First-principles data

Fe9Al2In in P-3m1 was studied in PBEsol+DMFT, where its computed E_gap equals 0.00 eV.
beta-Li3N was studied in HSE06, where its computed E_gap equals 2.30 eV. When Li3N (P6/mmm) is measured, the band gap is 2.2 eV (300 K).
Within HSE06, Al2SbP in I-42d (at 1 GPa) is found to have a computed E_gap of 1.35 eV.
Within PBEsol, KAgH3 in I4/mmm is found to have a computed E_gap of 0.00 eV.
Cu4Si in I4/m (under uniaxial strain of +1% in the [110] direction, other dimensions fixed) was studied in r2SCAN, where its computed E_gap equals 0.00 eV.
LiBa4Bi3O12 in Im-3m (-2% strain applied along the [111] axis) was studied in B3PW91, where its computed E_gap equals 2.38 eV.
Within M06-HF, C6H6N2O4S in Cc (pressure: 3 GPa) is found to have a computed E_gap of 9.11 eV.
CsAgBr2F in I4/mmm was studied in rSCAN, where its computed E_gap equals 0.00 eV.